{"formula": "α-cristobalite SiO2(101) with 4.9 single Si-OH groups per nm²", "case": "reaction O-Mg(C5H5)* + H2O → O-Mg(OH)* + CpH (co-reactant's ligand exchange; following O-H* + MgCp2 → O-Mg(C5H5)* + CpH; the grafted Mg is bonded to one O and one OH of the surface), surface supercell of 1.63 nm²", "xc": "ωB97M-V//r2SCAN+rVV10", "remark": "not checked against measurements", "adsorption energy before reaction (negative if bound) [eV]": -0.99, "reaction energy (from the separated reactants to the separated products) [eV]": -0.06, "reaction energy (from the separated reactants to the adsorbed products, before desorption) [eV]": -0.75, "desorption energy of the gaseous product [eV]": 0.69}
{"formula": "H-terminated Ge(111) (one H per surface Ge atom)", "case": "etch step (*Ge)3GeH + HBr(g) → (*Ge)3GeBr + H2(g) (HBr replacing H), in-plane cell area of 1.25 nm²", "xc": "r2SCAN+rVV10", "remark": "not checked against measurements", "adsorption energy before reaction (negative if bound) [eV]": -0.14, "reaction energy (from the separated reactants to the separated products) [eV]": -0.93, "reaction energy (from the separated reactants to the adsorbed products, before desorption) [eV]": -0.96, "desorption energy of the gaseous product [eV]": 0.02}
{"formula": "otherwise H-covered Si(001)-2×1", "case": "reaction Si3H8(g) → Si2H5* + SiH3* (dissociative adsorption) at the two atoms of one dimer (bare Si and bare Si), 2.36 nm² cell", "xc": "HSE06-D3(BJ)//r2SCAN+rVV10 with a CCSD(T) cluster correction", "remark": "not checked against measurements", "adsorption energy before reaction (negative if bound) [eV]": -0.64, "reaction energy (from the separated reactants to the product) [eV]": -2.92}
{"formula": "H-passivated AlN(0001), except at the reaction site", "case": "reaction GaCH3(g) + NH2* → NH(GaH(CH3))* (insertion in a surface bond) at a surface Al atom, 3/4 ML H, with an H-terminated Al neighbour, 1.00 nm² supercell", "xc": "rev-vdW-DF2//r2SCAN+rVV10", "remark": "not checked against measurements; an electron probably moves on adsorption; the surface has already gained unpaired spins; the surface rearranged as it relaxed", "adsorption energy before reaction (negative if bound) [eV]": -0.65}
{"formula": "H-covered Si(001)-2×1, with one P atom just under the site", "case": "reaction BH3(g) + H* → BH2* + H2(g) (exchange with a surface group; the two bonds swap partners) at a surface Si atom, 2.36 nm² cell", "xc": "HSE06-D3(BJ)//r2SCAN+rVV10", "remark": "not checked against measurements; its electronic state is in doubt", "adsorption energy before reaction (negative if bound) [eV]": -0.96, "reaction energy (from the separated reactants to the separated products) [eV]": -0.18}
{"formula": "otherwise H-covered Si(001) with a (2×1) reconstruction", "case": "reaction Si2H6(g) → SiH3* + SiH3* (dissociative adsorption; SiH3 goes to the Si atom and SiH3 to the Ge atom) at the two atoms of one dimer (bare Si and bare Ge), surface supercell of 2.36 nm²", "xc": "HSE06-D3(BJ)//r2SCAN+rVV10", "remark": "not checked against measurements", "adsorption energy before reaction (negative if bound) [eV]": -0.70, "reaction energy (from the separated reactants to the product) [eV]": -2.60}
{"formula": "H-saturated 4H-SiC(000-1) with single-bilayer steps", "case": "reaction SiH4(g) + H* → SiH3* + H2(g) (exchange with a surface group; the molecule's Si atom gives one of its own H atoms to the leaving group, and takes the surface's) at a surface Si atom at a step's edge, surface supercell of 2.62 nm²", "xc": "ωB97M-V//r2SCAN+rVV10 with a CCSD(T) cluster correction", "remark": "not checked against measurements", "adsorption energy before reaction (negative if bound) [eV]": -0.25, "reaction energy (from the separated reactants to the separated products) [eV]": 0.22, "reaction energy (from the separated reactants to the adsorbed products, before desorption) [eV]": 0.19, "desorption energy of the gaseous product [eV]": 0.03}
{"formula": "fluorinated monoclinic ZrO2(-111), with 18.0 F per nm²", "case": "etch step *ZrF5 + HCl(g) → *ZrF5-Cl + H (on 1 O) (HCl splitting its H-Cl bond), in-plane cell area of 1.33 nm²", "xc": "RPBE//r2SCAN+rVV10", "remark": "not checked against measurements; the surface is metastable, as it has a lower form", "adsorption energy before reaction (negative if bound) [eV]": 0.30}
{"formula": "bare Ru(0001)", "case": "reaction H2O → OH* + H* (dissociative adsorption), 1.01 nm² cell", "xc": "r2SCAN+rVV10", "remark": "not checked against measurements", "adsorption energy before reaction (negative if bound) [eV]": -0.74, "reaction energy (from the separated reactants to the product) [eV]": -1.12, "reaction energy (from the separated reactants to the product, at the best site found) [eV]": -1.33}
{"formula": "fluorinated m-HfO2(-111) with 18.3 F/nm²", "case": "ligand transfer F* + Ga(NMe2)3 → NMe2* + GaF(NMe2)2, which hands NMe2 to a top Hf atom (originally bonded to 5 F and 3 O), cell area 1.31 nm²", "xc": "rev-vdW-DF2//r2SCAN+rVV10", "remark": "not checked against measurements; the starting site has a lower form; the surface is metastable, as it has a lower form", "adsorption energy before reaction (negative if bound) [eV]": -0.86, "reaction energy (from the separated reactants to the separated products) [eV]": 0.44, "reaction energy (from the separated reactants to the adsorbed products, before desorption) [eV]": -1.11, "desorption energy of the gaseous product [eV]": 1.55, "reaction energy (from the separated reactants to the separated products, in the surface's lowest form found) [eV]": 0.26}
{"formula": "bare Al(111)", "case": "reaction MoCl5 → MoCl4* + Cl* (dissociative adsorption), 1.10 nm² cell", "xc": "rev-vdW-DF2//r2SCAN+rVV10", "remark": "not checked against measurements", "adsorption energy before reaction (negative if bound) [eV]": -3.45, "reaction energy (from the separated reactants to the product) [eV]": -3.99, "reaction energy (from the separated reactants to the product, at the best site found) [eV]": -4.17}
{"formula": "H-terminated GaN(0001)-(2×2) with N adatoms", "case": "reaction CH3(g) + H* → CH4(g) (abstraction by a radical) at a surface N adatom, surface supercell of 1.05 nm²", "xc": "rev-vdW-DF2//r2SCAN+rVV10", "remark": "not checked against measurements; an electron probably moves on adsorption; the surface has already gained unpaired spins", "adsorption energy before reaction (negative if bound) [eV]": -0.90}